Calculated properties

- NaLiZnS$_{2}$ [P3m1]: r²SCAN average QTAIM charge of Na 0.86 e, average QTAIM charge of Li 0.87 e, average QTAIM charge of Zn 0.90 e, average QTAIM charge of S -1.32 e